Calculated properties

At the r2SCAN+rVV10 level, orthorhombic SrCaPb (space group Pnma) shows a net moment of 0.00 μB per atom.
According to DFT (r2SCAN), trigonal Li2TiSe2 (space group P-3m1) has a largest atomic moment of 1.51 μB and a magnetisation of 0.00 T.